Pb₂HfTiO₆ (space group Pmm2, No. 25) by DFT-HSE06 → calculated smallest direct gap 3.73 eV, mass per unit volume 8.97 g/cm^3, E_compound − E_competing phases 34 meV atom⁻¹
anhydrite II (CaSO₄) by a fit to the RPA's screening (on r2SCAN's bands) → range-separation parameter 1.45 Å⁻¹
K₂Nb₃Tc₃Te₆ (space group P-6, No. 174) by r2SCAN+rVV10 → mass per unit volume 6.31 g/cm^3, E_compound − E_competing phases -40 meV atom⁻¹, cohesive energy E_c 4.75 eV atom⁻¹
Cs₂HgSnPo₄ (space group P4/nbm, No. 125) by r2SCAN+rVV10 → cell volume per atom 41 Å³/atom
AuIrF8 (space group C2/m) by DFT-PBE → cell volume per atom 18 Å³/atom
BAsS₄ (space group I-4, No. 82) by DFT-r2SCAN → mass per unit volume 2.87 g/cm^3, E_compound − E_competing phases 98 meV atom⁻¹, cohesive energy E_c 3.68 eV atom⁻¹
IrPtSi (space group F-43m) by DFT-PBE → mass per unit volume 15.07 g/cm^3, E_compound − E_competing phases -50 meV atom⁻¹, cohesive energy E_c 6.48 eV atom⁻¹, total DOS at the Fermi energy 0.31 per eV per atom
DyReB₂ (space group Pnma, No. 62) by DFT-PBE → cell volume per atom 13 Å³/atom
CaEu4Br4F6 (space group P-3m1) by DFT-r2SCAN → mass per unit volume 5.12 g/cm^3, E_compound − E_competing phases 116 meV atom⁻¹, cohesive energy E_c 4.79 eV atom⁻¹
Li(NH3)Cl (space group P21) by DFT-HSE06 → calculated smallest direct gap 6.51 eV
LiAlH₄ (space group P2₁/c, No. 14) by DFT-r2SCAN → mass per unit volume 1.24 g/cm^3, E_compound − E_competing phases -8 meV atom⁻¹, cohesive energy E_c 2.65 eV atom⁻¹ [lab value: LiAlH4 (monoclinic, P21/c): density 0.917 g/cm³]
CuZnBS₃ (space group C222₁, No. 20) by PBEsol, on the structure from r2SCAN → PBEsol high-frequency dielectric constant 7.67
Cs₃V₂Cl₉ (space group P6₃/mmc, No. 194) by r2SCAN+U (remark: the magnetic order is undecided) → magnetization M 0.0 μB per atom
Na₂TcF₆ (space group P-3m1, No. 164) by DFT-r2SCAN → maximum atomic magnetic moment μ_max 1.71 Bohr magnetons, magnetization 0.00 T, energy advantage of parallel spin alignment over the best alternative arrangement -3 meV per magnetic atom
Ag3Ni2F7 (space group C2/m) by r2SCAN+U → maximum atomic magnetic moment μ_max 1.71 Bohr magnetons, magnetization 0.00 T, energy advantage of parallel spin alignment over the best alternative arrangement -18.9 meV per magnetic atom
Fe₃VO₆ (space group Pna2₁, No. 33) by DFT-HSE06 → formation enthalpy -2.0 eV atom⁻¹
Al₂S₃ (space group Cc, No. 9) by DFT-r2SCAN → mass per unit volume 2.28 g/cm^3, cohesive energy E_c 4.45 eV atom⁻¹ [lab value: Al2S3 (P61): cohesive energy 4.59 eV per atom (heats of formation); Al2S3 (wurtzite): density 2550 kg/m³, or 2.55 g/cm³]
Ca(ClO₄)₂ (space group I-4m2, No. 119) by r2SCAN+rVV10 → magnetization M 0.0 μB per atom
CrTiF₆ (space group P-1, No. 2) by r2SCAN+U → mass per unit volume 3.55 g/cm^3
Cs₃CdBr₅ (space group I4/mcm, No. 140) by r2SCAN+rVV10 → magnetization M 0.0 μB per atom
SrSnN₂ (space group R-3m, No. 166) by DD-RSH-CAM with spin-orbit coupling → calculated minimum direct energy gap less the fundamental gap with the dielectric-dependent range-separated hybrid DD-RSH-CAM 0.01 eV
Bi₂O₃ (space group R-3c, No. 167) by r2SCAN+D4 → mass per unit volume 9.73 g/cm^3 [lab value: Bi2O3 (bismite, P21/c): density 9.37 g/cm³]
Rb3(OH)3·2H2O (space group Imm2) by DFT-HSE06 → calculated smallest direct gap 5.31 eV
SrCo₂BeSi (space group I4mm, No. 107) by DFT-r2SCAN → formation enthalpy -0.1 eV atom⁻¹
Li₇Co₂F₁₁ (space group P-1, No. 2) by r2SCAN+rVV10 (remark: the magnetic order is undecided) → magnetization M 0.3 μB per atom
FrSbS₂ (space group P2₁/c, No. 14) by r2SCAN+rVV10 → cell volume per atom 37 Å³/atom
CeIr₃Al₂ (space group P6/mmm, No. 191) by DFT-PBE → magnetization M 0.1 μB per atom
TlAg2PS4 (space group I-42m) by DFT-HSE06 → calculated smallest direct gap 2.81 eV
Sm₅NiBi₃ (space group P6₃/mcm, No. 193) by DFT-PBEsol → formation enthalpy -0.8 eV atom⁻¹
AlB3O6 (space group C2) by DFT-PBE → cell volume per atom 20 Å³/atom
MgZrI₄ (space group P3m1, No. 156) by r2SCAN with spin-orbit coupling → spin splitting at the top of the valence band with the r2SCAN meta-GGA 129 meV, conduction-band-edge spin splitting calculated with r²SCAN 48 meV, valley splitting Δ_v of the valence band edge at the r²SCAN level 129 meV
Ba₆GeN₃ (space group P6₃/m, No. 176) by DFT-r2SCAN → maximum atomic magnetic moment μ_max 0.53 Bohr magnetons, magnetization 0.00 T, absolute DOS spin polarization at E_F 0.0 %, energy advantage of parallel spin alignment over the best alternative arrangement -1.1 meV per magnetic atom